Ni₂PtAl [I4̄m2] / r²SCAN / principal component of the electric field gradient at the aluminum site -0.50 ×10²¹ V/m² / EFG asymmetry parameter η at the Al site 0.00 / modulus of the aluminum nuclear quadrupole coupling e²Qq/h 1.77 MHz / position of the highest-frequency peak in the aluminum NQR spectrum 0.532 MHz
MnUSe₄ [P2/m] / r²SCAN+rVV10 / principal component of the electric field gradient at the manganese site 0.43 ×10²¹ V/m² / EFG asymmetry parameter η at the Mn site 0.67 / modulus of the manganese nuclear quadrupole coupling e²Qq/h 3.47 MHz / position of the highest-frequency peak in the manganese NQR spectrum 0.969 MHz
sodium magnesium fluoride [Pm3̄m] / r²SCAN / principal component of the electric field gradient at the sodium site 0.00 ×10²¹ V/m² / principal component of the electric field gradient at the magnesium site 0.00 ×10²¹ V/m² / principal component of the electric field gradient at the fluorine site 2.91 ×10²¹ V/m² / EFG asymmetry parameter η at the F site 0.00
Ba₂In₂Bi₅ [P4/mmm] / r²SCAN+rVV10 / principal component of the electric field gradient at the indium site -6.07 ×10²¹ V/m² / EFG asymmetry parameter η at the In site 0.00 / modulus of the indium nuclear quadrupole coupling e²Qq/h 113 MHz / position of the highest-frequency peak in the indium NQR spectrum 18.9 MHz
InAlSb2 [R3m] / r²SCAN+rVV10 / principal component of the electric field gradient at the indium site 0.61 ×10²¹ V/m² / EFG asymmetry parameter η at the In site 0.00 / modulus of the indium nuclear quadrupole coupling e²Qq/h 11.5 MHz / position of the highest-frequency peak in the indium NQR spectrum 1.91 MHz / principal component of the electric field gradient at the aluminum site -0.21 ×10²¹ V/m² / EFG asymmetry parameter η at the Al site 0.00
ZrNi4 [Imma] / r²SCAN / principal component of the electric field gradient at the zirconium site -0.69 ×10²¹ V/m² / EFG asymmetry parameter η at the Zr site 0.47 / modulus of the zirconium nuclear quadrupole coupling e²Qq/h 2.95 MHz / position of the highest-frequency peak in the zirconium NQR spectrum 0.850 MHz
SrNiP [P2₁3] / r²SCAN / principal component of the electric field gradient at the strontium site -1.54 ×10²¹ V/m² / EFG asymmetry parameter η at the Sr site 0.00 / modulus of the strontium nuclear quadrupole coupling e²Qq/h 11.4 MHz / position of the highest-frequency peak in the strontium NQR spectrum 1.90 MHz / principal component of the electric field gradient at the nickel site 1.83 ×10²¹ V/m² / EFG asymmetry parameter η at the Ni site 0.00
K₃USb₃Se₈ [R3̄m] / r²SCAN+rVV10 / principal component of the electric field gradient at the potassium site -1.43 ×10²¹ V/m² / EFG asymmetry parameter η at the K site 0.29 / modulus of the potassium nuclear quadrupole coupling e²Qq/h 2.09 MHz / position of the highest-frequency peak in the potassium NQR spectrum 1.06 MHz / principal component of the electric field gradient at the antimony site 3.28 ×10²¹ V/m² / EFG asymmetry parameter η at the Sb site 0.88